Na3GdI3Cl3 (R3) / r2SCAN+rVV10 / volumetric mass density: 3.77 g/cm3 / formation energy ΔEcp relative to the most competing phases: 65 meV/atom / energy of cohesion: 3.49 eV atom⁻¹
Fe5Ni6Ge (Immm) / r2SCAN / volumetric mass density: 8.62 g/cm3 / formation energy ΔEcp relative to the most competing phases: 21 meV/atom / energy of cohesion: 4.70 eV atom⁻¹ / density of states at the Fermi energy: 0.52 per eV per atom